Calculated properties

neutral Nb atom interacting with a neutral Pt atom in vacuum, lowest electronic state found, relative to the separate atoms by scalar-relativistic CCSD(T) (remark: not checked against measurements) → interaction energy at a separation of 0.35 Å 10721.4 eV, interaction energy at a separation of 0.7 Å 1137.7 eV, interaction energy at a separation of 0.8 Å 672.4 eV, interaction energy at a separation of 0.9 Å 400.1 eV, interaction energy at a separation of 1 Å 241.3 eV
aqueous cleavage of the Si-H bond of SiH(SiH3)2-H (a cluster model of silicon) by HF with acetic acid, 3 further explicit waters, etchant at 1 mol/L, its parts already together, associative path by ωB97M-V/SMD//B3LYP-D4 (remark: this method missed its lab check) → gas-phase electronic term ΔE‡_gas of the Gibbs energy of activation at 25 °C 88.5 kJ/mol, contribution of implicit solvation to the free energy of activation at 25 °C -64.4 kJ/mol, zero-point correction to the Gibbs free energy barrier at 25 °C 5.5 kJ/mol, thermal enthalpy contribution to the Gibbs free energy of activation at 25 °C 0.5 kJ/mol, −TΔ‡S (25 °C) 53.9 kJ/mol